Simulation summary

Within r2SCAN, Ba2OBr2 (Ibam) is found to have a formation enthalpy of -2.73 eV per atom.